Calculated properties

hybrid DFT (HSE06) predicts that a neutral C vacancy (site 3 of 3) in ZrTi7C4 (space group Pm) (36-atom cell, from the pure elements) (remark: doubtful: it includes the strain energy of another functional's geometry) has an energy of formation of 3.3 eV.
PET-OMAD-S (machine-learned potential) predicts that neutral Ti on the Sn site in tetragonal SnTiZr2 (space group P4/mmm, No. 123) (32-atom supercell, referenced to the pure elements) has an energy of formation of 1.9 eV.
DFT-PBEsol predicts that neutral Y on the Mg site (next to 10 Mg and 2 Y) in hexagonal SnYMg14 (space group P-6m2, No. 187) (32-atom supercell, referenced to the pure elements) has an energy of formation of 0.2 eV.
hybrid DFT (HSE06) gives a neutral Nb-on-V antisite (site 1 of 4) in ZrNb3V8 (space group P3m1) (36-atom cell, from the pure elements) (remark: doubtful: it includes the strain energy of another functional's geometry) an energy of formation of 0.3 eV.
hybrid DFT (HSE06) gives a neutral Al monovacancy (site 3 of 3) in monoclinic Al3Ga3P4As2 (space group Pm, No. 6) (24-atom supercell, referenced to the pure elements) (remark: doubtful: it includes the strain energy of another functional's geometry) an energy of formation of 5.3 eV.
DFT (r2SCAN) gives a neutral Ge vacancy (site 3 of 3) in SrGe2O5 (space group P-1) (48-atom cell, from the pure elements) an energy of formation of 9.1 eV.
rVV10 predicts that a neutral Mo monovacancy (site 4 of 4) in triclinic ordered MoS0.25Te1.75 (space group P1, No. 1) (24-atom supercell, referenced to the pure elements) has an energy of formation of 2.6 eV.
DFT-PBEsol gives a neutral N interstitial in Ta4Al3 (space group P6/mmm) (28-atom cell, Al-rich) an energy of formation of -1.0 eV.
WC gives a neutral Mg interstitial in rhombohedral In3VMg2S8 (space group R-3m, No. 166) (28-atom supercell, referenced to the pure elements) (remark: doubtful: it includes the strain energy of another functional's geometry) an energy of formation of -1.4 eV.
DFT-PBEsol predicts that a neutral Pt monovacancy in orthorhombic AgAu4Pt (space group Cmmm, No. 65) (36-atom supercell, referenced to the pure elements) has an energy of formation of 0.6 eV.
DFT (r2SCAN) gives a neutral O interstitial in rhombohedral Y8As4PSe3 (space group R-3m, No. 166) (32-atom supercell, referenced to the pure elements) an energy of formation of -3.2 eV.
hybrid DFT (HSE06) predicts that a neutral Rh vacancy in NbRh2Zn (space group I4/mmm) (32-atom cell, from the pure elements) (remark: doubtful: it includes the strain energy of another functional's geometry) has an energy of formation of 3.2 eV.